(001)-(2×1) surface of Si, clean away from the reaction site, reaction H* + H* → H2(g) (recombinative desorption) at neighbouring atoms of two dimers in one row (Si-H and Si-H), cell cross-section 2.36 nm² parallel to the surface | r²SCAN+rVV10 (remark: a bare dimer is flat rather than buckled in some state; the reference surface relaxed to a lower form) | zero-point energy correction to the activation energy: -0.10 eV | zero-point correction to ΔE_rxn, to the separated products: -0.16 eV
non-crystalline SiO₂ with 4.1 surface OH per nm², reaction O-H* + O-Si(OEt)3* → (O)2Si(OEt)2* + EtOH (later ligand exchange; following O-H* + Si(OEt)4 → O-Si(OEt)3* + EtOH; the grafted Si is bonded to one O of the surface), cell cross-section 1.45 nm² parallel to the surface | r²SCAN+rVV10 (remark: one patch of a glass that a learned potential made) | zero-point energy correction to the activation energy: -0.13 eV | zero-point correction to ΔE_rxn, to the separated products: -0.05 eV
Si0.5Ge0.5(100)-(2×1), with one H on each dimer atom, etch step (*GeH)(*Si)2SiF + HF(g) → (*Si)2SiF2 + *GeH2 (HF breaking the Si-Ge dimer bond), at the Si that starts bonded to F at 1.62, Si at 2.35, Si at 2.36 and Ge at 2.46 Å, whose 2.46 Å bond breaks, 1.22 nm² cell | r²SCAN+rVV10 (remark: one random arrangement of the alloy) | zero-point vibrational energy (ZPVE) correction to the barrier height from the adsorbed state: -0.08 eV | ZPE(TS) − ZPE(separated reactants): -0.01 eV | ZPE correction to E_ads (before reaction): 0.07 eV | zero-point term in the energy of reaction, referenced to the separated reactants: 0.03 eV
Ge(100)-(2×1) with H-Ge-Ge-H surface dimers, reaction Ge-H* + AlMe3 → Ge-AlMe2* + CH4 (ligand exchange on a hydrogen-ended surface), cell cross-section 1.28 nm² parallel to the surface | r²SCAN+rVV10 | ZPE(TS) − ZPE(adsorbed state): -0.01 eV | ΔZPE of the transition state relative to the separated reactants: 0.03 eV | ΔZPE_ads before reaction: 0.05 eV | ZPE correction to the reaction energy, separated reactants → separated products: 0.11 eV
hydroxylated wurtzite ZnO(0001) with 5.6×10¹⁴ cm⁻² bridging OH groups, reaction O-H* + O-ZnEt* → (O)2Zn* + C2H6 (later ligand exchange; following O-H* + ZnEt2 → O-ZnEt* + C2H6; the grafted Zn is bonded to one O and one OH of the surface), cell cross-section 1.08 nm² parallel to the surface | r²SCAN+rVV10 (remark: the polar slab has an unscreened field) | zero-point energy correction to the activation energy: -0.09 eV
β-Si₃N₄(0001) (NH₂: 6.0 nm⁻², NH: 6.0 nm⁻²), etch step (*N)2(*NH)Si(OH) + HF(g) + H2O(g) → (*N)2(*NH)SiF + H2O(g) + H2O(g) (HF replacing OH, with H2O as the proton's relay), computational cell spanning 1.50 nm² in the surface plane | r²SCAN+rVV10 | zero-point vibrational energy (ZPVE) correction to the barrier height from the adsorbed state: -0.03 eV | ZPE(TS) − ZPE(separated reactants): 0.16 eV | vibrational zero-point term in the energy of co-adsorption of both unreacted molecules: 0.20 eV | ZPE correction to the reaction energy (separated reactants → separated products): 0.00 eV